DFT results

Y₂Pd₂Pt₄P (I4/mmm) was studied in r2SCAN, where its theoretical density equals 12.6 g/cm^3.
Within r2SCAN, BaAg₂SiSeS₃ (Cm) is found to have a theoretical density of 4.84 g/cm^3.
Within r2SCAN, Y₃C₅ (P4/mmm) is found to have a theoretical density of 4.53 g/cm^3.
SrCa₂Au₆ (Immm) was studied in r2SCAN (remark: elastically unstable), where its theoretical density equals 10.5 g/cm^3.
PdPt₈ (I4/mmm) was studied in r2SCAN, where its theoretical density equals 20.2 g/cm^3.
Within r2SCAN, Pr₃Pt₃Sb₄ (I-43d) is found to have a theoretical density of 9.96 g/cm^3.
Cu₂VO₅ (Pnnm) was studied in r2SCAN, where its theoretical density equals 4.13 g/cm^3.
AgZn(SeO₄)₂ (C2/m) was studied in r2SCAN, where its theoretical density equals 4.79 g/cm^3.
La₂RhPd₃Sn₄ (P-4m2) was studied in r2SCAN, where its theoretical density equals 8.66 g/cm^3.
SrLaMnWO₆ (I-4) was studied in r2SCAN+U, where its theoretical density equals 7.09 g/cm^3.
beta-Au₇Ga₂ was studied in r2SCAN, where its theoretical density equals 16.3 g/cm^3.
Cr₂Fe (Fmmm) was studied in r2SCAN (remark: elastically unstable), where its theoretical density equals 6.83 g/cm^3.